Simulation summary

non-crystalline Zn0.71Ge0.15W0.14O1.43 by r²SCAN+rVV10 (remark: a learned potential made the glass) => constant-volume specific heat (harmonic approximation, 100 K) 0.210 kJ/(kg K), constant-volume specific heat (harmonic approximation, 150 K) 0.294 kJ/(kg K), constant-volume specific heat (harmonic approximation, 200 K) 0.357 kJ/(kg K), constant-volume specific heat (harmonic approximation, 250 K) 0.404 kJ/(kg K), constant-volume specific heat (harmonic approximation, 300 K) 0.438 kJ/(kg K), constant-volume specific heat (harmonic approximation, 400 K) 0.484 kJ/(kg K)
amorphous Sb31Te62Se7 by r²SCAN with HSE06's shift (remark: a learned potential made the glass; this method failed a lab check: Tauc gap, between like materials) => calculated Tauc band gap 0.589 eV
melt-quenched amorphous As–Sb–Te–Se (17 at.% As, 13 at.% Sb, 26 at.% Te and 44 at.% Se) by r²SCAN+rVV10 (remark: a learned potential made the glass) => zero-frequency dielectric constant 28.3
a-Ni–Ta (50 at.% Ni and 50 at.% Ta) by r2SCAN (remark: a learned potential made the glass; some cells are partly ordered) => material density 13.9 g/cm³
non-crystalline La0.41Ti0.32Hf0.27O1.79 by r²SCAN+rVV10 (remark: a learned potential made the glass) => site-averaged Hf Born charge 4.85 e, site-averaged La Born charge 4.29 e, site-averaged O Born charge -2.51 e, site-averaged Ti Born charge 4.50 e
non-crystalline hafnium aluminum silicon oxynitride (Al/(Hf+Al+Si) = 0.2, Si/(Hf+Al+Si) = 0.15, N/(N+O) = 0.5) by r²SCAN+rVV10 (remark: a learned potential made the glass) => material density 8.03 g/cm³
amorphous Fe69Ni16B15 by r2SCAN (remark: a learned potential made the glass; this method failed its lab check) => vibrational contribution to the thermal conductivity at 300 K 0.96 W/m·K
non-crystalline Ge0.33Si0.08Se0.29S0.3 by r²SCAN+rVV10 (remark: a learned potential made the glass; this method failed its lab check; its conductivities tend to be low) => thermal conductivity at 100 K from Allen-Feldman theory 0.166 W/m·K, thermal conductivity at 150 K from Allen-Feldman theory 0.181 W/m·K, thermal conductivity at 200 K from Allen-Feldman theory 0.187 W/m·K, thermal conductivity at 250 K from Allen-Feldman theory 0.191 W/m·K, thermal conductivity at 400 K from Allen-Feldman theory 0.196 W/m·K, thermal conductivity at 500 K from Allen-Feldman theory 0.197 W/m·K
amorphous Sb33Si25Te31Se11 by r²SCAN+rVV10 (remark: a learned potential made the glass) => material density 4.926 g/cm³, Young's modulus E 25.619 GPa, mean coordination number (MCN) 2.879, avg. bond length 2.641 Å, energy of formation 0.005 eV atom⁻¹
non-crystalline Hf0.53La0.26Al0.14Lu0.07O1.77 by r²SCAN with HSE06's shift (remark: a learned potential made the glass) => calculated Tauc band gap 5.599 eV, index of refraction at 633 nm 2.016
non-crystalline SiN (atomic ratio Si:N = 42.9:57.1), W-on-Si substitution, site-to-site average by HSE06 (remark: this method failed its lab check in oxides; a learned potential made the glass) => double donor level (+1/+2) above Ev 0.89 eV, double donor level (+1/+2) below Ec 3.32 eV, donor level (0/+1) above Ev 1.96 eV, donor level (0/+1) below Ec 2.25 eV, acceptor level (-1/0) above Ev 2.66 eV, acceptor level (-1/0) below Ec 1.55 eV
non-crystalline Sn–Te (10 at.% Sn and 90 at.% Te) by r²SCAN+rVV10 (remark: a learned potential made the glass) => constant-volume specific heat (harmonic approximation, 500 K) 0.196 kJ/(kg K), constant-volume specific heat (harmonic approximation, 600 K) 0.196 kJ/(kg K)
non-crystalline Al–Si–O (25 at.% Al, 12.5 at.% Si and 62.5 at.% O), P-on-Si substitution by HSE06 (remark: this method missed its lab check; a learned potential made the glass; HSE06 spreads holes too much in silica) => σ of the vertical level E − EV over sites, q = 0 → +1 0.66 eV, σ of the vertical level E − EV over sites, q = -1 → 0 0.58 eV
non-crystalline In0.39Sn0.35Ga0.26Ox by r2SCAN (remark: a learned potential made the glass) => zero-frequency dielectric constant 14.168
non-crystalline silicon calcium oxynitride (Ca/(Si+Ca) = 0.11, N/(N+O) = 0.27) by r²SCAN+rVV10 (remark: a learned potential made the glass) => material density 2.57 g/cm³
non-crystalline Ga0.2Se0.36S0.44 by r²SCAN+rVV10 (remark: a learned potential made the glass; its conductivities tend to be high) => Cahill-Watson-Pohl minimum thermal conductivity at T = 300 K 0.34 W/m·K, high-temperature limit of the Cahill-Pohl minimum thermal conductivity 0.35 W/m·K, longitudinal sound speed cL 2.64 km s⁻¹, shear sound velocity 1.45 km s⁻¹
amorphous Al51Mg49 oxide by r²SCAN+rVV10 (remark: a learned potential made the glass; this method failed its lab check; its conductivities tend to be low) => thermal conductivity at 600 K from Allen-Feldman theory 1.78 W/m·K
non-crystalline Si0.76Zr0.24O2 by r²SCAN+rVV10 (remark: a learned potential made the glass; the cells have voids) => Cahill-Watson-Pohl minimum thermal conductivity at T = 300 K 0.94 W/m·K, high-temperature limit of the Cahill-Pohl minimum thermal conductivity 1.0 W/m·K, longitudinal sound speed cL 5.22 km s⁻¹, shear sound velocity 3.03 km s⁻¹
non-crystalline boron lanthanum silicon oxynitride (La/(B+La+Si) = 0.37, Si/(B+La+Si) = 0.07, N/(N+O) = 0.3) by r²SCAN+rVV10 (remark: a learned potential made the glass) => constant-volume specific heat (harmonic approximation, 500 K) 0.574 kJ/(kg K), constant-volume specific heat (harmonic approximation, 600 K) 0.609 kJ/(kg K)
non-crystalline Al–O (40 at.% Al and 60 at.% O), Mo-on-Al substitution by HSE06 (remark: this method failed its lab check; a learned potential made the glass) => standard deviation of the (+3/+2) charge transition level above the VBM across sites 0.28 eV, standard deviation of the (+2/+1) charge transition level above the VBM across sites 0.24 eV, standard deviation of the (+1/0) charge transition level above the VBM across sites 0.28 eV, standard deviation of the (0/-1) charge transition level above the VBM across sites 0.73 eV
non-crystalline Si0.84Al0.1B0.06O1.92 by r²SCAN+rVV10 (remark: a learned potential made the glass) => Cahill-Watson-Pohl minimum thermal conductivity at T = 300 K 1.0 W/m·K, high-temperature limit of the Cahill-Pohl minimum thermal conductivity 1.2 W/m·K, longitudinal sound speed cL 5.86 km s⁻¹, shear sound velocity 3.50 km s⁻¹
amorphous N40Si30B15H15 at 2.541 g/cm³ by r²SCAN+rVV10 (remark: a learned potential made the glass; this method failed its lab check; its conductivities tend to be low) => thermal conductivity (Allen-Feldman, 300 K) 1.05 W/m·K, heat diffusivity at 300 K 0.527 mm²/s
a-Ni0.69La0.25P0.06 by r2SCAN (remark: a learned potential made the glass; this method failed its lab check) => total thermal conductivity (T = 600 K) 7.04 W/m·K
non-crystalline silicon yttrium oxynitride (Y/(Si+Y) = 0.06, N/(N+O) = 0.35) by r²SCAN+rVV10 (remark: a learned potential made the glass) => Cahill-Watson-Pohl minimum thermal conductivity at T = 300 K 1.3 W/m·K, high-temperature limit of the Cahill-Pohl minimum thermal conductivity 1.6 W/m·K, longitudinal sound speed cL 7.31 km s⁻¹, shear sound velocity 4.28 km s⁻¹